Calculated properties

Ru5Si3 (Pbam) by r2SCAN -> mean Ru Bader volume 14.8 Å³, mean Si Bader volume 9.6 Å³
CsNp(PO4)2 (P-3) by r²SCAN+U -> mean Cs Bader volume 38.0 Å³, mean Np Bader volume 15.2 Å³, mean P Bader volume 3.0 Å³, mean O Bader volume 17.6 Å³
KNaIn2Br6 (No. 146) by r²SCAN+rVV10 -> mean K Bader volume 21.9 Å³, mean Na Bader volume 10.5 Å³, mean In Bader volume 22.6 Å³, mean Br Bader volume 41.7 Å³
Cs3Nd2TbTe6 (No. 12) by r²SCAN+rVV10 -> mean Cs Bader volume 40.3 Å³, mean Nd Bader volume 21.7 Å³, mean Tb Bader volume 18.8 Å³, mean Te Bader volume 50.2 Å³
MgZrRh4Zn2 (No. 123) by r2SCAN -> mean Mg Bader volume 5.0 Å³, mean Zr Bader volume 11.9 Å³, mean Rh Bader volume 19.1 Å³, mean Zn Bader volume 11.8 Å³
Y5CoZn4 (P4/mmm) by r2SCAN -> mean Y Bader volume 17.3 Å³, mean Co Bader volume 25.4 Å³, mean Zn Bader volume 27.2 Å³
Ba3Cu2Sn4 (C2/m) by r2SCAN -> mean Ba Bader volume 30.2 Å³, mean Cu Bader volume 23.7 Å³, mean Sn Bader volume 37.5 Å³
SrNpHfO6 (No. 163) by r²SCAN+U -> mean Sr Bader volume 18.0 Å³, mean Np Bader volume 14.2 Å³, mean Hf Bader volume 10.3 Å³, mean O Bader volume 16.3 Å³
RaNiF4 (No. 36) by r²SCAN+U -> mean Ra Bader volume 26.3 Å³, mean Ni Bader volume 8.8 Å³, mean F Bader volume 13.7 Å³
Cd2(PO4)(OH) (No. 2) by r2SCAN -> mean Cd Bader volume 16.2 Å³, mean H Bader volume 2.4 Å³, mean P Bader volume 2.8 Å³, mean O Bader volume 15.5 Å³
BaBiBO4 (P21/m) by r2SCAN -> mean Ba Bader volume 24.5 Å³, mean Bi Bader volume 20.6 Å³, mean B Bader volume 1.2 Å³, mean O Bader volume 14.5 Å³
Bi24V2O41 (P222) by r2SCAN -> mean Bi Bader volume 20.0 Å³, mean V Bader volume 7.4 Å³, mean O Bader volume 14.5 Å³
Ag2TeS3 (No. 9) by r2SCAN -> mean Ag Bader volume 21.5 Å³, mean Te Bader volume 23.5 Å³, mean S Bader volume 25.1 Å³
Hg2CdF6 (No. 136) by r2SCAN -> mean Hg Bader volume 18.8 Å³, mean Cd Bader volume 14.8 Å³, mean F Bader volume 15.5 Å³
Ba2Pt4SnGe3 (No. 115) by r2SCAN -> mean Ba Bader volume 23.8 Å³, mean Pt Bader volume 24.5 Å³, mean Sn Bader volume 19.6 Å³, mean Ge Bader volume 17.2 Å³
c-Zr3N4 by r2SCAN -> mean Zr Bader volume 10.3 Å³, mean N Bader volume 11.8 Å³
Ag5(AsO4)F2 (No. 38) by r2SCAN -> mean Ag Bader volume 18.1 Å³, mean As Bader volume 7.8 Å³, mean O Bader volume 12.7 Å³, mean F Bader volume 12.3 Å³
MgPd7As2Te2 (No. 139) by r2SCAN -> mean Mg Bader volume 5.5 Å³, mean Pd Bader volume 18.7 Å³, mean As Bader volume 19.4 Å³, mean Te Bader volume 26.8 Å³
Li2Ag4P6O18·2H2O (P-1) by r2SCAN -> mean Li Bader volume 3.1 Å³, mean Ag Bader volume 19.7 Å³, mean H Bader volume 1.7 Å³, mean P Bader volume 2.9 Å³, mean O Bader volume 16.0 Å³
Ni8RhTe8 (No. 225) by r2SCAN -> mean Ni Bader volume 13.9 Å³, mean Rh Bader volume 18.2 Å³, mean Te Bader volume 27.4 Å³
YbY2Se4 (No. 62) by r²SCAN+rVV10 -> mean Yb Bader volume 16.9 Å³, mean Y Bader volume 15.2 Å³, mean Se Bader volume 33.8 Å³
La6RhIr2Au (No. 146) by r2SCAN -> mean La Bader volume 28.1 Å³, mean Rh Bader volume 34.6 Å³, mean Ir Bader volume 36.4 Å³, mean Au Bader volume 38.9 Å³
C18H34MgN4O14 (No. 2) by r²SCAN+rVV10 -> mean N Bader volume 15.3 Å³, mean H Bader volume 4.1 Å³, mean Mg Bader volume 4.5 Å³, mean C Bader volume 8.8 Å³, mean O Bader volume 17.4 Å³
Cu2AlSeS2 (No. 9) by r2SCAN -> mean Cu Bader volume 13.6 Å³, mean Al Bader volume 5.8 Å³, mean Se Bader volume 31.1 Å³, mean S Bader volume 25.3 Å³
Na3Ag2Sn4 (C2/m) by r2SCAN -> mean Na Bader volume 9.8 Å³, mean Ag Bader volume 29.8 Å³, mean Sn Bader volume 34.4 Å³
GdCuSn (No. 186) by r2SCAN -> mean Gd Bader volume 18.5 Å³, mean Cu Bader volume 18.4 Å³, mean Sn Bader volume 28.9 Å³
Ba3Mg2Au4 (No. 12) by r2SCAN -> mean Ba Bader volume 28.5 Å³, mean Mg Bader volume 9.3 Å³, mean Au Bader volume 39.8 Å³
Sr2AgAu6Zn (No. 12) by r2SCAN -> mean Sr Bader volume 20.3 Å³, mean Ag Bader volume 21.2 Å³, mean Au Bader volume 26.6 Å³, mean Zn Bader volume 14.2 Å³
Ni2RhGa3 (No. 123) by r2SCAN -> mean Ni Bader volume 12.1 Å³, mean Rh Bader volume 16.1 Å³, mean Ga Bader volume 11.5 Å³
Zr5Sb3N (P63/mcm) by r2SCAN -> mean Zr Bader volume 15.5 Å³, mean Sb Bader volume 29.1 Å³, mean N Bader volume 12.6 Å³
LaMgPd4Zn2 (No. 166) by r2SCAN -> mean La Bader volume 22.2 Å³, mean Mg Bader volume 5.2 Å³, mean Pd Bader volume 21.5 Å³, mean Zn Bader volume 13.9 Å³
C10H6CaN4O4 (No. 141) by r²SCAN+rVV10 -> mean Ca Bader volume 12.0 Å³, mean C Bader volume 8.3 Å³, mean O Bader volume 17.3 Å³, mean N Bader volume 14.7 Å³, mean H Bader volume 6.2 Å³